Simulation summary

compound	space group	system	theory	result
Sc2RuIr	Fm-3m	-	DFT-r2SCAN	r2SCAN electron-phonon resistivity at 300 K in the lowest-resistivity direction 3.54 μΩ·cm
orthorhombic CaHfO3	-	-	DFT-r2SCAN	computed VBM–CBM gap 5.04 eV
trigonal ZnGe(PO4)2	P3_221	-	r2SCAN+rVV10	net magnetic moment μ 0.00 μB/atom
HfZr2N	C2221	(110) surface	DFT-r2SCAN	specific surface energy 2.06 J m-2